{"formula": "orthorhombic Pb₂O₃", "sg": "Cmcm, orthorhombic", "case": "+2% uniaxial deformation along [100], cell otherwise fixed", "xc": "PBEsol", "⟨d_NN⟩ [Å]": 2.254, "shortest center-to-vertex distance in the Pb coordination polyhedron [Å]": 2.213, "distance from lead to the furthest atom in its first coordination sphere [Å]": 2.935}
{"formula": "PtAg3", "sg": "Pm-3m", "xc": "PBEsol", "⟨d_NN⟩ [Å]": 2.833, "lattice parameter a [Å]": 4.007, "⟨d_NN⟩ (Ag site, 12-fold coordination) [Å]": 2.833}
{"formula": "tetragonal NbW₂", "sg": "I4/mmm, tetragonal", "case": "with the lattice vectors of W₂Mo", "xc": "PBEsol", "⟨d_NN⟩ [Å]": 2.710, "⟨d_NN⟩ (Nb site, 8-fold coordination) [Å]": 2.738}
{"formula": "trigonal La₂O₂S", "sg": "P-3m1, trigonal", "case": "with the lattice vectors of Ho₂O₂S", "xc": "PBEsol", "⟨d_NN⟩ [Å]": 2.364, "⟨d_NN⟩ (La site, 4-fold coordination) [Å]": 2.273}
{"formula": "Hf₂TiS₄Se₂", "case": "two-dimensional crystal", "xc": "PBE", "⟨d_NN⟩ [Å]": 2.520, "thickness d from the bottommost to the topmost atom [Å]": 3.277, "lattice parameter a [Å]": 3.620, "b [Å]": 18.75, "⟨d_NN⟩ (Hf site, 6-fold coordination) [Å]": 2.586}
{"formula": "NiSe", "case": "sheet, +4% biaxial strain in its plane", "xc": "PBEsol", "⟨d_NN⟩ [Å]": 2.316, "thickness d from the bottommost to the topmost atom [Å]": 2.422, "shortest center-to-vertex distance in the Ni coordination polyhedron [Å]": 2.316, "distance from nickel to the furthest atom in its first coordination sphere [Å]": 2.792}
{"formula": "Ga2AlP3", "sg": "Cc", "case": "+2.25% uniaxial strain along [001], other dimensions held", "xc": "PBEsol", "⟨d_NN⟩ [Å]": 2.369, "shortest center-to-vertex distance in the P coordination polyhedron [Å]": 2.367, "distance from phosphorus to the furthest atom in its first coordination sphere [Å]": 2.393}
{"formula": "hexagonal Ag₃Mn₂La", "sg": "P6/mmm, hexagonal", "case": "with the lattice vectors of LaMn₂Ni₃", "xc": "PBEsol", "⟨d_NN⟩ [Å]": 2.530, "⟨d_NN⟩ (Ag site, 8-fold coordination) [Å]": 2.498}
{"formula": "monoclinic LiVO3", "sg": "C2/c", "case": "+3% uniaxial strain along [001], other dimensions held", "xc": "PBEsol", "⟨d_NN⟩ [Å]": 1.742, "shortest center-to-vertex distance in the Li coordination polyhedron [Å]": 1.986, "distance from lithium to the furthest atom in its first coordination sphere [Å]": 2.325}
{"formula": "monoclinic Ti₃Hf₄N₇", "sg": "C2/m, monoclinic", "case": "+2% uniaxial deformation along [010], cell otherwise fixed", "xc": "r2SCAN", "⟨d_NN⟩ [Å]": 2.172, "shortest center-to-vertex distance in the Ti coordination polyhedron [Å]": 2.159, "distance from titanium to the furthest atom in its first coordination sphere [Å]": 2.283}
{"formula": "cubic PbS", "sg": "Fm-3m, cubic", "case": "with the lattice vectors of PbSe", "xc": "PBE", "⟨d_NN⟩ [Å]": 3.109, "⟨d_NN⟩ (S site, 6-fold coordination) [Å]": 3.109}
{"formula": "tetragonal Ni₃Pt₂Co₃", "sg": "P-4m2, tetragonal", "case": "under biaxial strain of +1.6% in the (001) plane, other dimensions fixed", "xc": "LDA", "⟨d_NN⟩ [Å]": 2.537, "shortest center-to-vertex distance in the Co coordination polyhedron [Å]": 2.532, "distance from cobalt to the furthest atom in its first coordination sphere [Å]": 2.565}
{"formula": "Rh2O3(III)-type In₂O₃", "case": "under biaxial strain of +3% in the (001) plane, other dimensions fixed", "xc": "PBE", "⟨d_NN⟩ [Å]": 2.194, "shortest center-to-vertex distance in the O coordination polyhedron [Å]": 2.180, "distance from oxygen to the furthest atom in its first coordination sphere [Å]": 2.402}
{"formula": "monoclinic AlCo₂CuO₄", "sg": "C2/m, monoclinic", "case": "under biaxial strain of +2% in the (001) plane, other dimensions fixed", "xc": "PBE", "⟨d_NN⟩ [Å]": 1.922, "shortest center-to-vertex distance in the Al coordination polyhedron [Å]": 1.910, "distance from aluminum to the furthest atom in its first coordination sphere [Å]": 1.910}
{"formula": "monoclinic Al₃Cu₃MoNb", "sg": "Pm, monoclinic", "case": "under +4.5% shear between [100] and [010]", "xc": "PBE", "⟨d_NN⟩ [Å]": 2.624, "shortest center-to-vertex distance in the Cu coordination polyhedron [Å]": 2.572, "distance from copper to the furthest atom in its first coordination sphere [Å]": 2.941}
{"formula": "tetragonal Zn₆K₂O₇", "sg": "P4₂/mnm, tetragonal", "case": "under biaxial strain of +1.5% in the (100) plane, other dimensions fixed", "xc": "r2SCAN", "⟨d_NN⟩ [Å]": 2.053, "shortest center-to-vertex distance in the O coordination polyhedron [Å]": 1.878, "distance from oxygen to the furthest atom in its first coordination sphere [Å]": 2.100}
{"formula": "TaNbB2", "sg": "R-3m", "case": "on the lattice of TaWB2", "xc": "PBE", "⟨d_NN⟩ [Å]": 2.264, "⟨d_NN⟩ (Nb site, 6-fold coordination) [Å]": 2.264}
{"formula": "TiSn2SSe5", "sg": "P3m1", "case": "+3% uniaxial strain along [11-20], other dimensions held", "xc": "r2SCAN+D3(BJ)", "remark": "doubtful: the cells may differ in a second way, such as a distortion that only some of them made, so their differences needn't come from the stated change", "⟨d_NN⟩ [Å]": 2.619, "shortest center-to-vertex distance in the Se coordination polyhedron [Å]": 2.556}
{"formula": "Ti₂La₂O₇ pyrochlore", "case": "under biaxial strain of +3% in the (001) plane, other dimensions fixed", "xc": "r2SCAN", "⟨d_NN⟩ [Å]": 2.102, "shortest center-to-vertex distance in the La coordination polyhedron [Å]": 2.304, "distance from lanthanum to the furthest atom in its first coordination sphere [Å]": 2.304}
{"formula": "LuGaO3", "sg": "P63/mmc", "case": "-2.4% biaxial strain in the (11-20) plane, other dimensions held", "xc": "PBE", "⟨d_NN⟩ [Å]": 1.966, "shortest center-to-vertex distance in the Lu coordination polyhedron [Å]": 2.188, "distance from lutetium to the furthest atom in its first coordination sphere [Å]": 2.202}
{"formula": "xenotime YPO₄", "case": "under +2.25% shear between [100] and [001]", "xc": "r2SCAN", "⟨d_NN⟩ [Å]": 1.666, "shortest center-to-vertex distance in the P coordination polyhedron [Å]": 1.540, "distance from phosphorus to the furthest atom in its first coordination sphere [Å]": 1.543}
{"formula": "NbTe₂", "case": "two-dimensional crystal", "xc": "PBE", "⟨d_NN⟩ [Å]": 2.808, "thickness d from the bottommost to the topmost atom [Å]": 3.708, "lattice parameter a [Å]": 3.653, "⟨d_NN⟩ (Nb site, 6-fold coordination) [Å]": 2.808}
{"formula": "ZnCl2", "sg": "R-3m", "case": "on the lattice of MnCl2", "xc": "rev-vdW-DF2", "⟨d_NN⟩ [Å]": 2.502, "⟨d_NN⟩ (Zn site, 6-fold coordination) [Å]": 2.502}
{"formula": "cubic SnTe", "sg": "Fm-3m, cubic", "case": "with the lattice vectors of GeTe", "xc": "PBEsol", "⟨d_NN⟩ [Å]": 2.950, "⟨d_NN⟩ (Sn site, 6-fold coordination) [Å]": 2.950}
{"formula": "perovskite KNiF3", "sg": "Pm-3m", "case": "+1.6% biaxial strain in the (001) plane, other dimensions held", "xc": "PBEsol", "remark": "doubtful", "⟨d_NN⟩ [Å]": 2.157, "shortest center-to-vertex distance in the K coordination polyhedron [Å]": 2.818, "distance from potassium to the furthest atom in its first coordination sphere [Å]": 2.840}
{"formula": "MnP-type NiSi", "sg": "Pnma, orthorhombic", "case": "+2.4% uniaxial deformation along [001], cell otherwise fixed", "xc": "PBE", "⟨d_NN⟩ [Å]": 2.299, "shortest center-to-vertex distance in the Ni coordination polyhedron [Å]": 2.299, "distance from nickel to the furthest atom in its first coordination sphere [Å]": 2.763}
{"formula": "orthorhombic CuCaO₂", "sg": "Cmcm, orthorhombic", "case": "with the lattice vectors of SrCuO₂", "xc": "PBE", "⟨d_NN⟩ [Å]": 2.063, "⟨d_NN⟩ (Ca site, 7-fold coordination) [Å]": 2.627}
{"formula": "orthorhombic ZrWSiGe", "sg": "Pmm2, orthorhombic", "case": "with the lattice vectors of WTiSiGe", "xc": "r2SCAN", "⟨d_NN⟩ [Å]": 2.593, "⟨d_NN⟩ (Zr site, 12-fold coordination) [Å]": 2.820}
{"formula": "orthorhombic NiCoSi₂", "sg": "Pmc2₁, orthorhombic", "case": "under biaxial strain of -2.4% in the (001) plane, other dimensions fixed", "xc": "PBEsol", "⟨d_NN⟩ [Å]": 2.229, "shortest center-to-vertex distance in the Ni coordination polyhedron [Å]": 2.249, "distance from nickel to the furthest atom in its first coordination sphere [Å]": 2.679}
{"formula": "monoclinic AlGa", "sg": "Cm, monoclinic", "case": "under +4.5% shear between [001] and [010]", "xc": "PBEsol", "⟨d_NN⟩ [Å]": 2.791, "shortest center-to-vertex distance in the Ga coordination polyhedron [Å]": 2.784, "distance from gallium to the furthest atom in its first coordination sphere [Å]": 3.013}
{"formula": "EuZn2CSe", "sg": "P3m1", "case": "-3% biaxial strain in the (0001) plane, other dimensions held", "xc": "PBE", "⟨d_NN⟩ [Å]": 2.301, "shortest center-to-vertex distance in the Zn coordination polyhedron [Å]": 2.057, "distance from zinc to the furthest atom in its first coordination sphere [Å]": 2.203}
{"formula": "tetragonal Mo₄Nb₂WNi", "sg": "P4/mmm, tetragonal", "case": "under biaxial strain of +1.5% in the (001) plane, other dimensions fixed", "xc": "PBE", "⟨d_NN⟩ [Å]": 2.765, "shortest center-to-vertex distance in the W coordination polyhedron [Å]": 2.761, "distance from tungsten to the furthest atom in its first coordination sphere [Å]": 2.761}